We ran DFT-HSE06 on Ta_Sn-V_Sn in rutile SnO2 (charge -2, spin 1/2, about C1 symmetry, nucleus: Sn with 6 O at 1.97 to 2.10 Å, 5.07 Å from the atom with the most spin) (remark: the isotropic part lacks core polarization) and found that its A(¹¹⁹Sn) principal value (smallest in magnitude) is 11.9 MHz, its intermediate-magnitude principal value of the ¹¹⁹Sn hyperfine tensor is 14.7 MHz and its principal ¹¹⁹Sn hyperfine coupling constant of largest magnitude is 14.8 MHz.